{"formula": "β-Si3N4", "case": "Zn substitutional on Si, charge -1, spin 1/2, about Cs symmetry, nucleus: N with 3 Si at 1.73 to 1.77 Å, 2.85 Å from the atom with the most spin, mean of 2 alike", "xc": "PBEsol on HSE06 geometries", "isotropic ¹⁴N hyperfine coupling a [MHz]": 3.44, "axial ¹⁴N hyperfine coupling b (A∥ = a + 2b) [MHz]": 4.70, "quadrupole coupling eQVzz/h of ¹⁴N [MHz]": -1.41, "net spin on the atom (in its Voronoi cell) [electrons]": 0.088}
{"formula": "tetragonal (P42/nmc) ZrO2 with In on 6.25% of the cation sites and compensating vacancies on 1.56% of the O sites", "case": "clamped to the polar phase's (111) plane at +2% biaxial strain, in its own lowest orientation, one quasi-random Zr30In2O63 cell", "xc": "r2SCAN", "remark": "the same calculation in r2SCAN+rVV10 missed its lab check; the tetragonal cell is distorted, and is tetragonal only on average", "mean static permittivity (at fixed strain)": 35.2, "static permittivity normal to the film (at fixed strain, with its fourfold axis at about 55° to the film's normal)": 27.3, "lowest principal static permittivity (at fixed strain)": 19.5, "middle principal static permittivity (at fixed strain)": 32.6, "highest principal static permittivity (at fixed strain)": 53.6}